Computed values

## orthorhombic Hf3N2Ti [Amm2], neutral V_N center (next to 4 Hf and 2 Ti), 24 atoms/cell
DFT-LDA results
density of states within about 0.4 eV of the Fermi energy: 0.559 states/eV per atom

## monoclinic CLa6N2O3 [C2/m], F_O center (site 1 of 2), 16.7% F-doped
DFT (PBEsol) results
density of states within about 0.4 eV of the Fermi energy: 0.292 states/eV per atom

## tetragonal CaGa6Ni [P4/mmm]
r²SCAN+SOC results
density of states within about 0.4 eV of the Fermi energy: 0.259 states/eV per atom

## orthorhombic Ga5U3 [Cmmm], Ge_Ga center (site 2 of 3), 20% Ge-doped
BEEF-vdW results
density of states within about 0.4 eV of the Fermi energy: 1.742 states/eV per atom

## tetragonal Bi3Pd12Zr [P4/mmm], neutral V_Pd center (site 1 of 5), 32 atoms/cell
r²SCAN-L results
density of states within about 0.4 eV of the Fermi energy: 0.544 states/eV per atom

## hexagonal CCrTi [P-62m]
TM results
density of states within about 0.4 eV of the Fermi energy: 0.529 states/eV per atom
degree of spin polarisation around EF: -47.79 %
max. atomic spin moment ms: 1.216 μ_B

## tetragonal Al5FeRu4 [P4/mmm], neutral Ru_Al center (site 1 of 3), 40 atoms/cell
r2SCAN meta-GGA results
density of states within about 0.4 eV of the Fermi energy: 0.549 states/eV per atom
degree of spin polarisation around EF: -17.60 %
total magnetic moment per cell: 12.25 μ_B
max. atomic spin moment ms: 2.398 μ_B

## tetragonal AgAl6Sr [P4/mmm], neutral V_Sr center, 32 atoms/cell
r2SCAN meta-GGA results
density of states within about 0.4 eV of the Fermi energy: 0.270 states/eV per atom

## orthorhombic AlNi5 [Cmmm], Zn_Al center, 1/6 substitution
HISS results
density of states within about 0.4 eV of the Fermi energy: 0.237 states/eV per atom
degree of spin polarisation around EF: -10.62 %
total magnetic moment per cell: 18.66 μ_B
max. atomic spin moment ms: 0.877 μ_B

## ZrNbB2 [C2], C substituting for B (9-fold site), 1 in 14
DFT (PBEsol) results
density of states within about 0.4 eV of the Fermi energy: 0.386 states/eV per atom

## orthorhombic CNTa2 [Cmc21], neutral C_N center, 32 atoms/cell
r²SCAN+D3(BJ)-ATM results
density of states within about 0.4 eV of the Fermi energy: 0.529 states/eV per atom

## ScCoAl5 [P4/mmm], Fe substituting for Co, 1 in 4
DFT (PBEsol) results
density of states within about 0.4 eV of the Fermi energy: 0.361 states/eV per atom